Simulation summary

When the gas-phase ion-pair formation e⁻ + MoO2(OiPr) → MoO(OiPr)⁺ + O⁻ + e⁻ is calculated with CCSD(T)//ωB97X-D3(BJ) (remark: not checked against measurements; some of this molecule's thresholds have a large triples correction), the thermochemical threshold E_th(0 K) is 12.60 eV. We ran HSE on chromium incorporated on the boron sublattice (CrB) in c-BN (net spin 2 μB at charge +1 and 3 μB at charge 0) (remark: the carrier changes its orbital on the way; such barriers missed their lab check, and real ones can be far lower) and found that its Marcus barrier for electron capture in charge state +1 is 2.17 eV, its classical thermal barrier for hole capture from the 1D configuration-coordinate model, starting charge state 0 is 2.08 eV and its nonradiative hole capture barrier in the Marcus approximation, charge state 0 before capture is 1.76 eV.